Simulation summary

When S replacing Si at the NiSi₂(111)/TiN(111) coincidence interface (Si-terminated NiSi₂, N-terminated TiN) (minimum-energy site, areal solute density 1/0.88 nm⁻², commensurate 7:12 surface cells, θ = 10.9°, ε(TiN) = -2.8%, -2.8%) is calculated with r2SCAN meta-GGA (remark: an idealized interface, with no sites tried inside the TiN), the distance between the sulfur solute and its closest nickel neighbor is 2.18 angstrom, the distance between the sulfur solute and its closest silicon neighbor is 2.31 angstrom, the distance between the sulfur solute and its closest nitrogen neighbor is 2.94 angstrom, the Q_Bader(S solute) is -0.85 e and the Voronoi volume of the S solute is 13.9 Å^3.